When the complex of one Ti impurity and an adjacent vacancy (CN = 4 vacant site) in polar-phase HfO2 with Δμ(O) = −3 eV is calculated with VASP (PBEsol, Makov-Payne) (remark: Fermi level 2 eV below the conduction edge), the formation energy is 2.50 eV.